Computed values

r2SCAN + SOC predicts that LiTlO [Pmmn] has a valence spin splitting of 0.00 meV, a valence spin splitting coefficient α of 0.00 eV Å, a conduction spin splitting of 0.00 meV and a conduction spin splitting coefficient α of 0.00 eV Å.
r2SCAN + SOC predicts that silver metaphosphate (AgPO3) [P2_1/c] has a valence spin splitting of 0.00 meV, a valence spin splitting coefficient α of 0.00 eV Å, a conduction spin splitting of 0.00 meV and a conduction spin splitting coefficient α of 0.00 eV Å.